DFT results

r2SCAN+rVV10 predicts that the band of the rock of CH3 bonded to Si (mixed with the antisymmetric Si-C stretch of CH3 bonded to Si; the 3rd highest in wavenumber of 3 such; one mode per cell) at the reacting site after the step O-H* + SiMe3(OEt) → O-SiMe2(OEt)* + CH4 on hydroxylated α-cristobalite SiO₂(101) (single silanols, 4.9 OH/nm²) (in-plane cell area of 1.6 nm²) (remark: not checked against measurements; the product may have lower forms) has an infrared intensity (per cell, field normal to the surface) of 0.0 km/mol.
DFT-r2SCAN predicts that an O atom (bonded to 4 Zn; 3.70 Å from the defect) at interstitial H (charge -1; as a hydroxyl; nearest metals Zn at 2.5 Å, Zn at 2.6 Å, Zn at 2.6 Å, Zn at 2.7 Å and In at 2.7 Å) in amorphous In-Zn oxide (In:Zn = 1:5) (remark: such values missed their lab check; a learned potential made the glass; it may ionize in a larger cell; metals trap two of the electrons, and in HSE06 such forms are almost never as stable as charge +1; includes a lasting rearrangement of the glass) has a quadrupole coupling C_Q of ¹⁷O of -1.92 MHz and a field-gradient asymmetry η of 0.60.
r2SCAN+rVV10 predicts that the reaction O(g) → O(surface) on iridium (100) surface, bare before adsorption, with 10.2 × 10¹⁴ O atoms/cm² adsorbed (surface area of 1.18 nm² per cell) (remark: this method missed its lab check; a rebuilt layer, which a real surface needn't reach) has a mean reaction energy (from zero up to this coverage) of -4.74 eV.
DFT-HSE06 gives the Y–Y complex (Y_Ge–Y_Ge) in α-quartz germanium dioxide (charge -1, spin 1/2, about C1 symmetry, nucleus: O with 1 Ge at 1.81 Å, with the most spin) (remark: this charge is never the stable one) an isotropic ¹⁷O hyperfine coupling a of -38.7 MHz, an axial ¹⁷O hyperfine coupling b (A∥ = a + 2b) of -133 MHz, a quadrupole coupling eQVzz/h of ¹⁷O of -14.2 MHz, a field-gradient asymmetry η of 0.67, a net spin on the atom (in its Voronoi cell) of 0.895 electrons and a net s spin on the atom (in its PAW sphere) of 0.011 electrons.
r2SCAN+rVV10 gives the band of the antisymmetric Mo-C stretch of C bonded to three Mo and O (mixed with the skeletal bend at C bonded to three Mo and O; one mode per cell) at the reacting site after the step CoCp(CO)2 → Co(C5H5)(CO)* + CO* on bare molybdenum (110) substrate (in-plane cell area of 1.1 nm²) (remark: such values missed their lab check in r2SCAN+rVV10; the product may have lower forms) a harmonic wavenumber of 332 cm-1 and a harmonic wavenumber with D in place of H of 332 cm-1.
DFT-PBEsol predicts that the band of the Si-N stretch of NH2 bonded to Si (mixed with the motion of the slab's own bonds; one mode per cell) at the reacting site before the step N-H* + SiCl4 → N-SiCl3* + HCl on (0001)-oriented β-Si₃N₄ with 6.0 NH₂ and 6.0 NH surface species per nm² (in-plane cell area of 1.5 nm²) has a mean length of the stretching bonds of 1.732 Å.
r2SCAN on r2SCAN+rVV10 geometries gives a Br atom (bonded to Ti; one of 2 alike) of intact adsorbed TiBr4 on Si-terminated bare CoSi₂(111) surface (outermost trilayer Si-Co-Si) (coverage = 0.91/nm2) (remark: partly dissociated, with a bond stretched by over 18%; at best metastable, as a reacted form is lower) a Bader charge of Br (ground state) of -0.51 e, a Bader charge of Br (with the core hole, counting its charge) of 0.04 e, an adsorbate's gain of Bader electrons with the core hole (which overstates the charge transfer) of 0.71 and a range of the initial-state Br 3d5/2 shifts over the like atoms (highest less lowest) of 0.28 eV.
DD-r2SCAN predicts that the Sc–vacancy complex (Sc_Hf–Va_O) in m-hafnium oxide (most favourable atomic arrangement for each defect charge) (remark: not checked against measurements) has a relaxation volume (charge +1, Fermi level at the valence band top) of -1.1 Å³, a relaxation volume (charge +1, Fermi level at the conduction band bottom) of 0.2 Å³, a slope of the formation energy with tensile biaxial strain in the (001) plane (charge +1, Fermi level at the valence band top) of 28 meV/% and a slope of the formation energy with tensile strain under uniaxial stress along [100] (charge +1, Fermi level at the valence band top) of 20 meV/%.
transition-state theory on HSE06-D3(BJ)//r2SCAN+rVV10 predicts that the reaction O-H* + Zr(MeCp)2Me(OMe) → O-Zr(MeCp)2Me* + MeOH (first ligand exchange) on hydroxylated monoclinic ZrO2(-111), with 4.5 bridging OH per nm² (1.33 nm² cell) (remark: r2SCAN+rVV10 missed its lab check on barriers; a higher saddle may lie on the way; the products lie above the transition state) has a log10 of the rate constant of crossing the barrier in s⁻¹ (from the adsorbed state, 100 °C) of 5.5, a log10 of the rate constant of crossing the barrier in s⁻¹ (from the adsorbed state, 200 °C) of 7.1, a log10 of the rate constant of crossing the barrier in s⁻¹ (from the adsorbed state, 300 °C) of 8.2 and a log10 of the rate constant of crossing the barrier in s⁻¹ (from the adsorbed state, 400 °C) of 9.0.
HSE06 on r2SCAN geometries predicts that a Zn atom (neighbours O at 1.97, 2.01, 2.16 and 2.18 Å; nearest metal Ga at 2.68 Å; 1.9 Å from the defect) at an O vacancy holding one H (charge 0; as H on metal; the missing O was bonded to 1 In, 1 Ga and 1 Zn; nearest metals Ga at 1.9 Å, Zn at 1.9 Å, In at 2.5 Å, Ga at 2.6 Å and In at 2.9 Å) in amorphous InGaZnO4 (remark: not checked against measurements; a learned potential made the glass; it may ionize in a larger cell; the isotropic part lacks core polarization; this form is never the stable one in HSE06) has an isotropic ⁶⁷Zn hyperfine coupling of 131 MHz, a principal ⁶⁷Zn hyperfine value (smallest in size) of 122 MHz, a principal ⁶⁷Zn hyperfine value (middle in size) of 124 MHz and a principal ⁶⁷Zn hyperfine value (largest in size) of 148 MHz.
DFT-r2SCAN gives a Ga atom (with a share of the trapped electrons; neighbours O at 1.89, 1.91 and 1.92 Å; nearest metal Ga at 2.55 Å; 1.58 Å from the defect) at an O vacancy holding one H (charge -1; as H on metal; the missing O was bonded to 3 Ga; nearest metals Ga at 1.6 Å, Ga at 1.7 Å, Ga at 2.2 Å, Zn at 3.3 Å and Ga at 3.5 Å) in amorphous Ga-Zn mixed oxide with a molar Ga-to-Zn ratio of 2:1 (remark: not checked against measurements; a learned potential made the glass; metals trap two of the electrons; without the cell's charged background, about 0.2 eV higher per unit of positive charge; with the core hole its sign may differ) an initial-state Ga 1s binding-energy shift (relative to its element's mean in the defect-free film) of 0.02 eV and an initial-state Ga 1s binding-energy shift (relative to the same atom without the defect) of -0.25 eV.
r2SCAN+rVV10 predicts that a free-standing (101) film of 6 cation layers cut from tetragonal (P42/nmc) Hf0.5Zr0.5O2 (indexed on a 3.6 × 3.6 × 5.2 Å cell, Hf and Zr in alternate planes, bare, doped with 2 Gd for Hf and 1 O vacancy per 45 Å² cell, dopants in the middle layers) (remark: not checked against measurements; the doped film is only metastable) has a mean change on doping in the bond vectors of cation layer 1 (counted from the surface, mean of both faces) of 0.20 Å, a mean change on doping in the bond vectors of cation layer 2 (counted from the surface, mean of both faces) of 0.28 Å and a mean change on doping in the bond vectors of cation layer 3 (counted from the surface, mean of both faces) of 0.24 Å.
DFT-r2SCAN predicts that Si at the Σ3 (112) coherent twin (symmetric tilt about [11̄0]) in bcc W (substitutional solute on the W site, 8.13 atoms nm⁻²) (remark: the solute changed the boundary's structure) has a shortest Si-W distance of 2.58 Å, a shortest Si-Si distance of 2.74 Å, a Bader charge of the Si solute of -0.33 e and an expansion normal to the boundary, relative to the clean one of -0.26 Å.
HSE06-D3(BJ)//r2SCAN+rVV10 predicts that the reaction Zr(NH2)4* → Zr(NH2)4(g) at the added Zr atom (originally bonded to 6 F) on β-ZrF4(100) with one added ZrF4 unit (1.54 nm² cell) (remark: not checked against measurements; a state may be metastable) has a desorption energy of the etch product of 3.59 eV.
DD-PBE0 gives the F_O defect in a-In-Ga-Zn-O with a cation ratio of In:Ga:Zn = 1:4:1 (at an O position whose bonds measured 1.83 and 1.87 Å to Ga and 2.25 Å to In before the defect was introduced) (remark: a learned potential made the glass; not checked against measurements; one site in one model) a Fermi level, counted upwards from the conduction band minimum, at which the ion takes two electrons and parts into a neutral O vacancy and a distant ion (charge +1) of -0.33 eV.
HSE06 on r2SCAN+rVV10 geometries predicts that the polar Pca2₁ phase of Hf₀.₇₅Zr₀.₂₅O₂ with 12.5 cat.% Sc and compensating vacancies on 3.12% of O sites (fully relaxed, one Hf₂₁Zr₇Sc₄O₆₂ SQS, uniform shift-across (SA) switching path through Pbcm, O passing through the cation planes) (remark: not checked against measurements) has a switching barrier of 209.3 meV per formula unit.
DD-PBE0 on HSE06 geometries predicts that the B–B complex (B_Si–B_Si) in 3C-silicon carbide (F4̄3m, cubic) (3C polytype, charge -1, spin 1/2, about Cs symmetry, nucleus: C with 1 B at 1.67 Å and 2 Si at 1.87 Å, with the most spin) has an isotropic ¹³C hyperfine coupling a of 63.5 MHz, an axial ¹³C hyperfine coupling b (A∥ = a + 2b) of 51.7 MHz and a net spin on the atom (in its Voronoi cell) of 0.573 electrons.
r2SCAN ΔSCF predicts that an In atom (neighbours O at 2.12, 2.17, 2.17, 2.20 and 2.36 Å; H at 1.93 Å; nearest metal In at 3.16 Å; 1.93 Å from the defect) at an O vacancy holding two H (charge +2; as one H on metal and a hydroxyl; the missing O was bonded to 3 In and 1 Zn; nearest metals In at 2.1 Å, In at 2.2 Å, Zn at 2.7 Å, In at 2.7 Å and Zn at 2.9 Å) in a-In–Ga–Zn–O with cation ratio In:Ga:Zn = 3:1:1 (remark: not checked against measurements; a learned potential made the glass; without the cell's charged background, about 0.2 eV higher per unit of positive charge) has a core-level In 3d binding-energy shift (relative to its element's mean in the defect-free film) of 0.05 eV.
r2SCAN+rVV10 on rescaled rev-vdW-DF2 geometries gives Ir_Co in CoSi(100) (Co/Si-terminated, site depth 4.3 Å) (remark: the same calculation in rev-vdW-DF2 missed its lab check on pure metals; the slab may have a lower magnetic state; the clean slab may be magnetic) a substitution energy (Ir taken from solid Ir, Co returned to ferromagnetic solid Co) of 0.13 eV.
r2SCAN-D4//ωB97X-D3(BJ) predicts that the gas-phase dissociation PH(NEtMe)2 → PH(NEtMe) + NEtMe (remark: not checked against measurements) has a bond dissociation energy at 0 K of 2.49 eV.
DD-PBE0 on r2SCAN geometries predicts that an extra cobalt atom in organosilicate glass (SiCOH) with one methyl group per three Si (charge state +1, EF at midgap, averaged over the lowest-energy site of each cell) (remark: not checked against measurements; the glass is a bond-switching model) has a solution energy (against a free Co atom) of -1.52 eV.
PBEsol on HSE06 geometries predicts that Co on C's site in C (Fd-3m) (charge 0, spin 1/2, about C2v symmetry, nucleus: C with 4 C at 1.52 to 1.56 Å, 2.48 Å from the atom with the most spin, mean of 4 alike) has an isotropic ¹³C hyperfine coupling a of -5.27 MHz, an axial ¹³C hyperfine coupling b (A∥ = a + 2b) of 0.56 MHz and a net spin on the atom (in its Voronoi cell) of 0.000 electrons.
r2SCAN+rVV10 predicts that baddeleyite-type ZrO₂ (P21/c) containing compensating V_O on 1.56% of the O sublattice and 6.25% Al (cation basis) that fills in turn neighboring cation planes whose normal is the polar phase's b axis (unstrained Zr₃₀Al₂O₆₃ supercell) (remark: not checked against measurements) has an energy relative to the polar Pca21 phase of -31.9 meV per formula unit.
DFT-PBEsol predicts that zirconium at the coincidence-lattice interface between the (001) faces of Cu and TiN (areal solute density 1/0.83 nm⁻², commensurate 13:9 surface cells, θ = 33.7°, ε(TiN) = 1.5%, 1.5%) (remark: the same calculation in r2SCAN missed its lab check; an idealized interface, with no sites tried inside the TiN) has a Rice-Wang change in the work of separation per solute atom (negative if embrittling) (solute on the Cu fracture surface) of 0.95 eV.
PBEsol on rescaled r2SCAN geometries gives one sulfur atom introduced into the amorphous Ti₃₇Al₂₇C₃₆ structure (mean of the supercells, without zero-point correction) (remark: not checked against measurements; a site's energy may be too low, if the glass itself settled; a cell of the glass isn't fully settled; a most stable site has a host atom moved to another place, and a lower one may have been missed; the glass itself settled at a site, which makes this unsure; a learned potential made the glass) a solution energy at the most stable site (per atom, from triplet S2 gas) of -2.46 eV.
DFT-HSE06 gives interstitial O near the interface of SiO2 on the polar faces of 4H-SiC (4.9 Å into the 4H-SiC from interface 2, the C face, (000-1), of 4H-SiC against SiO2, bonded to 1 C + 2 Si at charge +2, bonded to 3 Si at charge -2) (remark: one site in one model) a net spin moment (charge state -2) of 0.00 μB, a length of the O atom's shortest bond, to Si (charge state -2) of 1.710 Å and an intrinsic atomic orbital (IAO) charge of the O atom (charge state -2) of -0.97 e.
HSE06 ΔSCF on r2SCAN+rVV10 geometries gives a surface Zn atom (bonded to 3 O, and to Cl of the adsorbate; 0.1 Å above the adsorbate-free surface's top heavy atom) beside reacted SiMe3Cl (split into C3H9Si (on O) and Cl (on Zn)) on clean wz-ZnO(101̄0) surface (coverage = 0.75/nm2) (remark: its lab check passed, but had no case like this; other products may be lower) a core-level Zn 2p3/2 binding-energy shift (relative to the substrate's own line) of 1.06 eV.
DD-r2SCAN predicts that a Co-on-Hf substitution in hafnon (hafnium silicate) (most favourable atomic arrangement for each defect charge) (remark: the supercell may bias an open shell's anisotropy; not checked against measurements) has a slope of the formation energy with tensile biaxial strain in the (001) plane (charge 0) of 127 meV/%, a slope of the formation energy with tensile strain under uniaxial stress along [100] (charge 0, minimum over orientations) of 30 meV/% and a slope of the formation energy with tensile strain under uniaxial stress along [100] (charge 0, maximum over orientations) of 90 meV/%.
ωB97M-V/C-PCM//B3LYP-D4 predicts that rupture of the silicon–oxygen bond of the low-k organosilicate model compound Si(CH₃)(OH)₂-OSiH₃ by HF in an aqueous medium (1 M etchant, no further explicit water, associative path) (remark: this method missed its lab check) has a Gibbs energy of the reactant complex relative to the separated reactants (25 °C) of 3.2 kJ/mol, a Gibbs energy of the first transition state relative to the separated reactants (Si-F forms and H transfer, 25 °C) of 102.0 kJ/mol, a Gibbs energy of the intermediate relative to the separated reactants (adduct, 25 °C) of 60.4 kJ/mol, a Gibbs energy of the second transition state relative to the separated reactants (Si-O breaks and H transfer, 25 °C) of 97.7 kJ/mol and a Gibbs energy of the product complex relative to the separated reactants (25 °C) of -7.4 kJ/mol.
PBEsol on HSE06 geometries gives the Al–N complex (Al_La–N_O) in hexagonal lanthanum oxide (P3̄m1, trigonal) (charge 0, spin 1/2, on the O site with 6 La at a mean 2.73 Å, about Cs symmetry, nucleus: La with 6 O at 2.38 to 2.75 Å and 1 N at 2.70 Å, 2.7 Å from the atom with the most spin, mean of 2 alike) (remark: this charge is never the stable one; the isotropic part lacks core polarization) an isotropic ¹³⁹La hyperfine coupling a of -18.9 MHz and an axial ¹³⁹La hyperfine coupling b (A∥ = a + 2b) of 2.70 MHz.
HSE06 at r2SCAN's lattice gives Si on As's site next to interstitial H in cubic BAs (F-43m) (charge 0, Cs symmetry, local vibrational mode: the 2nd highest of 9) a harmonic wavenumber (64-site cell, one k-point) of 1094 cm-1.
r2SCAN+rVV10 gives monoclinic (P21/c) ZrO2 with Ca on 6.25% of the cation sites and compensating vacancies on 3.12% of the O sites (clamped to the polar phase's (001) plane at 0% biaxial strain, in its own lowest orientation, one quasi-random Zr30Ca2O62 cell) (remark: not checked against measurements; the polar phase is strongly distorted) an energy relative to the polar Pca21 film of -11.6 meV per formula unit.